DFT results

Calculations on tetragonal Mo2 Re1 Ta5 (P4/mmm) with r²SCAN yield an enthalpy of formation of -0.3 eV per atom.
With r2SCAN+rVV10, we obtain for cubic K1 N3 (Pa3̄) a ρ of 1.81 g/cm^3 and an E_coh per atom of 4.03 eV per atom. In the lab, K1 N3 (body-centred tetragonal, I4/mcm) shows a density of 2.04 g/cm³.
Calculations on orthorhombic Bi1 Li5 Se4 (Immm) with HSE yield a computed band gap of 2.0 eV.
With PBEsol with the coupling to phonons, we obtain for cubic In3 Mg1 (Pm3̄m) a Sommerfeld constant γ of 5.07 mJ/(mol K²).